{"formula": "amorphous multicomponent oxide with In, Ga and Zn cations in a mole ratio of 4:1:1", "case": "In atom (neighbours O at 2.11, 2.13, 2.15, 2.15 and 2.19 Å; H at 1.95 Å; nearest metal In at 2.98 Å; 1.95 Å from the defect) at an O vacancy holding two H (charge +2; as one H on metal and a hydroxyl; the missing O was bonded to 4 In; nearest metals In at 2.1 Å, In at 2.3 Å, In at 2.5 Å, In at 2.6 Å and Ga at 3.3 Å)", "xc": "r2SCAN", "remark": "not checked against measurements; a learned potential made the glass; without the cell's charged background, about 0.2 eV higher per unit of positive charge; with the core hole its sign may differ", "initial-state In 1s core-level binding energy shift relative to the In average in the defect-free film [eV]": 0.24, "change in the atom's initial-state In 1s binding energy on introducing the defect [eV]": 0.38}
{"formula": "amorphous In-Zn oxide (In:Zn = 1:1)", "case": "In atom (bonded to 6 O; 3.69 Å from the defect) at interstitial H (charge -1; as a hydroxyl; nearest metals In at 2.6 Å, In at 2.7 Å, In at 3.2 Å, In at 3.2 Å and In at 3.4 Å)", "xc": "r2SCAN", "remark": "not checked against measurements; a learned potential made the glass; it may ionize in a larger cell; metals trap two of the electrons, and in HSE06 such forms are almost never as stable as charge +1; without the cell's charged background, about 0.2 eV higher per unit of positive charge; with the core hole its sign may differ", "initial-state In 1s core-level binding energy shift relative to the In average in the defect-free film [eV]": -0.12, "change in the atom's initial-state In 1s binding energy on introducing the defect [eV]": -0.25}
{"formula": "amorphous multicomponent oxide with In, Ga and Zn cations in a mole ratio of 5:1:6", "case": "In atom (neighbours O at 2.03, 2.12, 2.12, 2.25, 2.35 and 2.52 Å; nearest metal In at 3.09 Å), defect-free, quenched sample 7", "xc": "r2SCAN", "remark": "not checked against measurements; a learned potential made the glass", "initial-state In 1s core-level binding energy shift relative to the In average in the defect-free film [eV]": 0.15}
{"formula": "InGaZnO4 (amorphous)", "case": "In atom (bonded to 6 O; 2.69 Å from the defect) at interstitial H (charge +1; as a hydroxyl; nearest metals Ga at 2.6 Å, In at 2.7 Å, In at 2.7 Å, Ga at 3.0 Å and Zn at 3.4 Å)", "xc": "r2SCAN", "remark": "not checked against measurements; a learned potential made the glass; includes a lasting rearrangement of the glass; without the cell's charged background, about 0.2 eV higher per unit of positive charge; with the core hole its sign may differ", "initial-state In 1s core-level binding energy shift relative to the In average in the defect-free film [eV]": -0.11, "change in the atom's initial-state In 1s binding energy on introducing the defect [eV]": 0.04}
{"formula": "amorphous InZnO_x (In/Zn = 5/1)", "case": "In atom (bonded to 5 O; 3.87 Å from the defect) at interstitial H (charge -1; as H on metal; nearest metals In at 1.8 Å, In at 1.9 Å, In at 2.1 Å, Zn at 3.1 Å and In at 3.4 Å)", "xc": "r2SCAN", "remark": "not checked against measurements; a learned potential made the glass; the structure isn't a minimum in HSE06; usually not the lowest form at this charge; without the cell's charged background, about 0.2 eV higher per unit of positive charge; with the core hole its sign may differ", "initial-state In 1s core-level binding energy shift relative to the In average in the defect-free film [eV]": 0.20, "change in the atom's initial-state In 1s binding energy on introducing the defect [eV]": -0.32}
{"formula": "amorphous multicomponent oxide with In, Ga and Zn cations in a mole ratio of 2:1:1", "case": "In atom (bonded to 4 O and 1 H; to 6 O without the defect; 1.86 Å from the defect) at an O vacancy holding one H (charge -1; as H on metal; the missing O was bonded to 3 In and 1 Zn; nearest metals Zn at 1.7 Å, In at 1.9 Å, In at 2.0 Å, In at 2.4 Å and Ga at 3.7 Å)", "xc": "r2SCAN", "remark": "not checked against measurements; a learned potential made the glass; it may ionize in a larger cell; metals trap two of the electrons, and in HSE06 such forms are almost never as stable as charge +1; without the cell's charged background, about 0.2 eV higher per unit of positive charge; with the core hole its sign may differ", "initial-state In 1s core-level binding energy shift relative to the In average in the defect-free film [eV]": 0.05, "change in the atom's initial-state In 1s binding energy on introducing the defect [eV]": 0.09}
{"formula": "amorphous multicomponent oxide with In, Ga and Zn cations in a mole ratio of 3:1:1", "case": "In atom (bonded to 5 O; 3.62 Å from the defect) at an O vacancy holding one H (charge +1; as H on metal; the missing O was bonded to 3 In; nearest metals In at 2.0 Å, In at 2.1 Å, In at 2.3 Å, Zn at 2.8 Å and Ga at 3.3 Å)", "xc": "r2SCAN", "remark": "not checked against measurements; a learned potential made the glass; includes a lasting rearrangement of the glass; without the cell's charged background, about 0.2 eV higher per unit of positive charge; with the core hole its sign may differ", "initial-state In 1s core-level binding energy shift relative to the In average in the defect-free film [eV]": -0.02, "change in the atom's initial-state In 1s binding energy on introducing the defect [eV]": -0.09}
{"formula": "amorphous multicomponent oxide with In, Ga and Zn cations in a mole ratio of 5:1:3", "case": "In atom (bonded to 5 O; 2.84 Å from the defect) at an O vacancy (charge 0; the missing O was bonded to 3 In and 1 Zn; nearest metals Zn at 1.7 Å, In at 2.0 Å, In at 2.2 Å, In at 2.8 Å and Zn at 3.0 Å)", "xc": "r2SCAN", "remark": "not checked against measurements; a learned potential made the glass; it may ionize in a larger cell; with the core hole its sign may differ", "initial-state In 1s core-level binding energy shift relative to the In average in the defect-free film [eV]": 0.17, "change in the atom's initial-state In 1s binding energy on introducing the defect [eV]": 0.10}
{"formula": "amorphous InGaO_x (In/Ga = 2/1)", "case": "In atom (bonded to 6 O; 3.55 Å from the defect) at interstitial H (charge -1; as H on metal; nearest metals Ga at 1.6 Å, In at 2.3 Å, In at 2.9 Å, In at 3.5 Å and In at 3.6 Å)", "xc": "r2SCAN", "remark": "not checked against measurements; a learned potential made the glass; usually not the lowest form at this charge; includes a lasting rearrangement of the glass; without the cell's charged background, about 0.2 eV higher per unit of positive charge; with the core hole its sign may differ", "initial-state In 1s core-level binding energy shift relative to the In average in the defect-free film [eV]": 0.12, "change in the atom's initial-state In 1s binding energy on introducing the defect [eV]": 0.08}
{"formula": "amorphous InZnO_x (In/Zn = 2/1)", "case": "In atom (bonded to 5 O; 3.95 Å from the defect) at interstitial H (charge -1; as H on metal; nearest metals Zn at 1.7 Å, In at 2.1 Å, In at 3.0 Å, Zn at 3.3 Å and In at 3.9 Å)", "xc": "r2SCAN", "remark": "not checked against measurements; a learned potential made the glass; usually not the lowest form at this charge; without the cell's charged background, about 0.2 eV higher per unit of positive charge; with the core hole its sign may differ", "initial-state In 1s core-level binding energy shift relative to the In average in the defect-free film [eV]": 0.24, "change in the atom's initial-state In 1s binding energy on introducing the defect [eV]": -0.07}
{"formula": "amorphous multicomponent oxide with In, Ga and Zn cations in a mole ratio of 3:2:1", "case": "In atom (bonded to 5 O; to 6 O without the defect; 2.74 Å from the defect) at an O vacancy (charge 0; the missing O was bonded to 2 In, 1 Ga and 1 Zn; nearest metals Zn at 1.5 Å, Ga at 1.7 Å, In at 2.2 Å, In at 2.7 Å and In at 3.2 Å)", "xc": "r2SCAN", "remark": "not checked against measurements; a learned potential made the glass; with the core hole its sign may differ", "initial-state In 1s core-level binding energy shift relative to the In average in the defect-free film [eV]": 0.32, "change in the atom's initial-state In 1s binding energy on introducing the defect [eV]": 0.00}
{"formula": "amorphous multicomponent oxide with In, Ga and Zn cations in a mole ratio of 3:1:2", "case": "In atom (bonded to 5 O; to 6 O without the defect; 2.28 Å from the defect) at an O vacancy (charge +2; the missing O was bonded to 2 In and 1 Zn; nearest metals Zn at 2.2 Å, In at 2.3 Å, In at 2.4 Å, Zn at 2.7 Å and In at 3.0 Å)", "xc": "r2SCAN", "remark": "not checked against measurements; a learned potential made the glass; includes a lasting rearrangement of the glass; without the cell's charged background, about 0.2 eV higher per unit of positive charge; with the core hole its sign may differ", "initial-state In 1s core-level binding energy shift relative to the In average in the defect-free film [eV]": 0.11, "change in the atom's initial-state In 1s binding energy on introducing the defect [eV]": 0.36}
{"formula": "amorphous multicomponent oxide with In, Ga and Zn cations in a mole ratio of 2:1:3", "case": "In atom (bonded to 5 O; to 6 O without the defect; 2.35 Å from the defect) at an O vacancy holding one H (charge -1; as H on metal; the missing O was bonded to 2 In and 1 Ga; nearest metals Ga at 2.0 Å, In at 2.4 Å, In at 2.4 Å, Zn at 3.1 Å and Ga at 3.1 Å)", "xc": "r2SCAN", "remark": "not checked against measurements; a learned potential made the glass; it may ionize in a larger cell; metals trap two of the electrons, and in HSE06 such forms are almost never as stable as charge +1; includes a lasting rearrangement of the glass; without the cell's charged background, about 0.2 eV higher per unit of positive charge; with the core hole its sign may differ", "initial-state In 1s core-level binding energy shift relative to the In average in the defect-free film [eV]": 0.29, "change in the atom's initial-state In 1s binding energy on introducing the defect [eV]": 0.36}
{"formula": "amorphous multicomponent oxide with In, Ga and Zn cations in a mole ratio of 10:1:1", "case": "In atom (with a share of the trapped electrons; neighbours O at 2.11, 2.14, 2.26 and 2.27 Å; nearest metal In at 3.11 Å; 1.75 Å from the defect) at an O vacancy with one H 3.1 Å away (charge -1; as H on metal; the missing O was bonded to 4 In; the metals nearest to the vacant site are In at 1.7 Å, In at 1.9 Å, In at 2.2 Å, In at 3.1 Å and In at 3.7 Å)", "xc": "r2SCAN", "remark": "not checked against measurements; a learned potential made the glass; it may ionize in a larger cell; metals trap two of the electrons, and in HSE06 such forms are almost never as stable as charge +1; without the cell's charged background, about 0.2 eV higher per unit of positive charge; with the core hole its sign may differ", "initial-state In 1s core-level binding energy shift relative to the In average in the defect-free film [eV]": 0.04, "change in the atom's initial-state In 1s binding energy on introducing the defect [eV]": 0.22}
{"formula": "amorphous InZnO_x (In/Zn = 1/2)", "case": "In atom (bonded to 6 O; to 5 O without the defect; 2.66 Å from the defect) at interstitial H (charge +1; as a hydroxyl; nearest metals Zn at 2.3 Å, Zn at 2.5 Å, In at 2.7 Å, In at 2.7 Å and In at 2.7 Å)", "xc": "r2SCAN", "remark": "not checked against measurements; a learned potential made the glass; without the cell's charged background, about 0.2 eV higher per unit of positive charge; with the core hole its sign may differ", "initial-state In 1s core-level binding energy shift relative to the In average in the defect-free film [eV]": -0.20, "change in the atom's initial-state In 1s binding energy on introducing the defect [eV]": 0.18}